DFT results

* β-strontium orthosilicate, temperature: 1300, phases: crystal: r2SCAN volume of the crystal at 1300 K from ab initio molecular dynamics 14.82 Å³ per atom